First-principles data

PBEsol predicts that a (001) slab of Cr3S4-type Co3Se4 (10.6 Å film) has a DOS(E_F) of 0.875 states/eV per atom, a spin polarisation near the Fermi level of 5.78 % and a largest on-site spin moment of 0.267 μ_B.